DFT results

Crystal & Case & Theory & Remark & Reaction energy (from the separated reactants to the adsorbed products) [eV] & Reaction energy (from the separated reactants to the separated products) [eV] \\
\hline
amorphous SiO2 with 4.1 OH per nm² & reaction O-[C3H9Si]* + SiH2(NEt2)2 → O-SiH2(NEt2)* + [C3H9Si]NEt2 (SiH2(NEt2)2 = bis(diethylamino)silane) at a full inhibitor layer of (dimethylamino)trimethylsilane (bound by SiMe3(NMe2) + H* → SiC3H9* + C2H7N; 2.8 per nm²), less one molecule per cell,, 1.45 nm² cell & r2SCAN+rVV10 & not checked against measurements; one patch of a glass that a learned potential made; the slab has a lower form & 0.16 & 0.10 \\